rhombohedral Sc₂LiCl₆ (space group R3) was studied in r²SCAN, where its field gradient Vzz (Li) equals -0.016 ×10²¹ V/m², its field gradient's asymmetry (Li) equals 0.00, its quadrupole coupling size (Li) equals 0.016 MHz and its highest NQR line (Li) equals 0.008 MHz.

Y4Ni2AlGe4 (space group C2/m) was studied in r²SCAN, where its elastic constant (C46) equals 6.9 GPa.

trigonal PuAlPbO₆ (space group P3̄1c) was studied in r²SCAN, where its theoretical band gap equals 1.25 eV.

Within HSE06, orthorhombic Cu₂AgCsCl₄ (space group I222) is found to have a theoretical band gap of 3.54 eV.